Calculated properties

Ga5Mn2 (space group P4/mbm), (100) surface plane, 8.7 Å slab | DFT (r2SCAN) (remark: doubtful: it includes the strain energy of another functional's geometry) | surface energy 1.1 J/m²